Calculated properties

compound & symmetry & system & method & remark & result \\
\hline
Ru & P6_3/mmc & [0001]-oriented step edge on the (10-10) face, vicinal surface: (2-1-10), unreconstructed, step height: one layer, terrace width: 4.0 Å, terrace termination: short d12, edge termination: lowest PBEsol energy, min. CN: 7 (Ru) & r2SCAN+rVV10 on rescaled PBEsol geometries & this method missed its lab check; run without spin, though a magnetic state lies lower & formation energy per step-edge period 1173 meV; step formation energy β per unit length 275.7 meV/Å \\
Ir & Fm-3m & [010]-oriented step edge on the (100) face, unreconstructed, monatomic step, from vicinal (301), terrace width 5.8 Å & RPBE on rescaled PBEsol geometries & the same calculation in r2SCAN+rVV10 missed its lab check & formation energy per step-edge period 426 meV; step formation energy β per unit length 109.6 meV/Å \\
Al3Sc & - & open [11-2] step on the (111) surface, L12 structure, unreconstructed, one layer high, from the vicinal (243) surface with terraces 8.6 Å wide, lowest-energy edge termination in PBEsol at midway chemical potentials, whose least coordinated atom is Sc with 6 neighbours, with 0.33 more Sc atoms per period than the crystal and its terraces would have & PBEsol & the same calculation in r2SCAN+rVV10 missed its lab check & step energy per repeat unit at the midpoint of the pure-element chemical potential limits 1249 meV; E_step per unit length (μ midway between the pure-element limits) 125.2 meV/Å; step energy per repeat unit under Al-rich conditions (Δμ_Al = 0 relative to elemental Al) 1563 meV; step energy per repeat unit under Sc-rich conditions (Δμ_Sc = 0 relative to elemental Sc) 935 meV \\
NiSi2 & - & B step (close-packed, with a triangular microfacet) on the (111) surface, fluorite structure, unreconstructed, terrace ending in a whole Si-Ni-Si layer, one layer high, from the vicinal (331) surface with terraces 7.7 Å wide, third lowest-energy edge termination in PBEsol at midway chemical potentials, whose least coordinated atom is Si with 4 neighbours, with 1 more Si atom per period than the crystal and its terraces would have & RPBE on rescaled PBEsol geometries & the same calculation in r2SCAN+rVV10 missed its lab check & step energy per repeat unit at the midpoint of the pure-element chemical potential limits 861 meV; E_step per unit length (μ midway between the pure-element limits) 222.5 meV/Å; step energy per repeat unit under Ni-rich conditions (Δμ_Ni = 0 relative to elemental Ni) 1096 meV; step energy per repeat unit under Si-rich conditions (Δμ_Si = 0 relative to elemental Si) 627 meV \\
TiN & Fm-3m & step along [010] on the (100) surface, unreconstructed, one layer high, from the vicinal (601) surface with terraces 12.6 Å wide & PBEsol & the same calculation in r2SCAN+rVV10 missed its lab check & formation energy per step-edge period 990 meV; step formation energy β per unit length 235.2 meV/Å \\
Mo & Im-3m & [1-10]-oriented step edge on the (110) face, unreconstructed, monatomic step, from vicinal (3 3 -2), terrace width 4.7 Å & PBEsol & the same calculation in r2SCAN+rVV10 missed its lab check & formation energy per step-edge period 768 meV; step formation energy β per unit length 173.7 meV/Å \\
NiAl & Pm-3m & [1-10]-oriented step edge on the (110) face, one-layer step without reconstruction, taken from a (5 5 -1) vicinal with 14.3 Å terraces, most stable PBEsol edge at the centre of the chemical potential window, lowest coordination at Al (CN 7), 0.5 more Al per period along the step than bulk and terraces account for & PBEsol & the same calculation in r2SCAN+rVV10 missed its lab check & step energy per repeat unit at the midpoint of the pure-element chemical potential limits 464 meV; E_step per unit length (μ midway between the pure-element limits) 114.6 meV/Å; step energy per repeat unit under Ni-rich conditions (Δμ_Ni = 0 relative to elemental Ni) 804 meV; step energy per repeat unit under Al-rich conditions (Δμ_Al = 0 relative to elemental Al) 124 meV \\
RuAl & Pm-3m & ledge along [011] on the (100) surface terminated by the Al layer, unreconstructed, one layer high, from the vicinal (5 -1 1) surface with terraces 10.5 Å wide, second lowest-energy edge termination in PBEsol at midway chemical potentials, whose least coordinated atom is Al with 4 neighbours, with 1 more Al atom per period than the crystal and its terraces would have & r2SCAN+rVV10 on rescaled PBEsol geometries & this method missed its lab check & step energy per repeat unit at the midpoint of the pure-element chemical potential limits 2071 meV; E_step per unit length (μ midway between the pure-element limits) 491.2 meV/Å; step energy per repeat unit under Ru-rich conditions (Δμ_Ru = 0 relative to elemental Ru) 2771 meV; step energy per repeat unit under Al-rich conditions (Δμ_Al = 0 relative to elemental Al) 1370 meV \\